crystal	symmetry	case	method	remark	specific surface energy [J/m²]	expt.
Ni8Sn2Sb	Immm	(001) surface, 10.9 Å film	PET-OMat-S (machine-learned potential)	-	1.77	-
HfAu₅Zn₄ (110)	P4/mmm	4.4 Å film	hybrid DFT (HSE06)	doubtful: it includes the strain energy of another functional's geometry	0.99	-
NbRu₂Fe (110)	P4/mmm	8.8 Å film	hybrid DFT (HSE06)	doubtful: it includes the strain energy of another functional's geometry	2.60	-
ScPd₅Ag₂ (100)	I4/mmm	9.9 Å film	DFT (r2SCAN)	-	1.53	-
In₂Se (diindium selenide)	P3̄m1	(101̄1) surface, 8.9 Å film	PET-MAD-S 1.6 (machine-learned potential)	-	0.39	-
Sc₂Ru₃Al (010)	Cmmm	13.1 Å film	DFT (r2SCAN)	-	2.02	-
LaRhGa₃ (100)	I4mm	4.3 Å film	HISS	doubtful: it includes the strain energy of another functional's geometry	1.31	-
Ti₅Ru₃ (110)	P4/mmm	4.3 Å film	hybrid DFT (HSE06)	doubtful: it includes the strain energy of another functional's geometry	2.43	-
Fr₂TlRhF₆ (110)	Fm3̄m	13.1 Å film	hybrid DFT (HSE06)	-	0.23	-
ScZrRuCo (110)	F4̄3m	6.7 Å film	PET-OMat-S (machine-learned potential)	-	1.78	-
antifluorite Li2S	Fm-3m	(110) surface, 16.0 Å film	DFT (r2SCAN)	doubtful: it includes the strain energy of another functional's geometry	0.61	-
PdNiSn4	P4/mmm	(101) surface, 14.6 Å film	HISS	doubtful: it includes the strain energy of another functional's geometry	0.66	-
Pt (platinum)	-	(311) surface, 4.7 Å film	MEAM (force field)	-	2.06	Pt (Fm-3m): mean surface energy 2.28 J/m² (solid at melting point)
VO₂ (vanadium(IV) oxide)	Cmcm	(110) surface, 14.0 Å film	DFT (PBEsol)	-	1.16	-
CaNiSi₂ (112̄0)	P6₃/mmc	7.7 Å film	SevenNet-0 (machine-learned potential)	-	0.80	-
InGa3N2As2	Cm	(010) surface, 7.2 Å film	HSE03	doubtful: it includes the strain energy of another functional's geometry	-0.18	-